We ran PBEsol on LaTiSi (I41md) (remark: doubtful: it includes the strain energy of another functional's geometry) and found that its E_f is -0.27 eV per atom.